{"compound": "Ra2PtH4", "space_group": "#139", "method": "DFT (r2SCAN)", "mean Bader charge (Ra) [e]": 1.46, "mean Bader charge (Pt) [e]": -0.78, "mean Bader charge (H) [e]": -0.54}
{"compound": "C5H9N3", "space_group": "P212121", "method": "r2SCAN+rVV10", "mean Bader charge (C) [e]": 0.51, "mean Bader charge (H) [e]": 0.15, "mean Bader charge (N) [e]": -1.29}
{"compound": "CsFe(SO4)2", "space_group": "#164", "method": "r2SCAN+U", "mean Bader charge (Cs) [e]": 0.93, "mean Bader charge (Fe) [e]": 2.12, "mean Bader charge (S) [e]": 4.14, "mean Bader charge (O) [e]": -1.42}
{"compound": "MgFeAl6Si2O12(BO3)2", "space_group": "#26", "method": "r2SCAN+U", "mean Bader charge (Mg) [e]": 1.77, "mean Bader charge (Fe) [e]": 1.49, "mean Bader charge (Al) [e]": 2.59, "mean Bader charge (Si) [e]": 3.33, "mean Bader charge (B) [e]": 2.43, "mean Bader charge (O) [e]": -1.69}
{"compound": "PtVSe5", "space_group": "#63", "method": "r2SCAN+rVV10", "mean Bader charge (Pt) [e]": 0.09, "mean Bader charge (V) [e]": 1.43, "mean Bader charge (Se) [e]": -0.30}
{"compound": "Ba4Lu6O13", "space_group": "#45", "method": "DFT (r2SCAN)", "mean Bader charge (Ba) [e]": 1.53, "mean Bader charge (Lu) [e]": 2.12, "mean Bader charge (O) [e]": -1.45}
{"compound": "K2MnCrCl6", "space_group": "#87", "method": "r2SCAN+U+rVV10", "mean Bader charge (K) [e]": 0.88, "mean Bader charge (Mn) [e]": 1.47, "mean Bader charge (Cr) [e]": 1.39, "mean Bader charge (Cl) [e]": -0.77}
{"compound": "BaCa8", "space_group": "I4/mmm", "method": "DFT (r2SCAN)", "mean Bader charge (Ba) [e]": 0.59}